Calculated properties

Compound  Case  Functional  Remark  log10 of the number of barrier crossings per second per free site from the gas at 1 Torr and 100 °C  log10 of the number of barrier crossings per second per free site from the gas at 1 Torr and 200 °C  log10 of the number of barrier crossings per second per free site from the gas at 1 Torr and 300 °C  log10 of the number of barrier crossings per second per free site from the gas at 1 Torr and 400 °C  log_10 k(100 °C) for barrier crossing by the adsorbed reactant (k in s⁻¹)  log_10 k(200 °C) for barrier crossing by the adsorbed reactant (k in s⁻¹)
α-cristobalite SiO$_{2}$(101) slab with 4.9 single Si–OH groups per square nanometer of surface  reaction O-SiH2(NHtBu)* + NH3 → O-SiH(NH2)(NHtBu)* + H2 (co-reactant's ligand exchange; following O-H* + SiH2(NHtBu)2 → O-SiH2(NHtBu)* + tBuNH2; the grafted Si is bonded to one O of the surface), periodic cell with a 1.63 nm² cross section  transition-state theory on r2SCAN+rVV10  this method missed its lab check on barriers; a higher saddle may lie on the way  -10.0  -7.7  -6.2  -5.2  -7.9  -4.0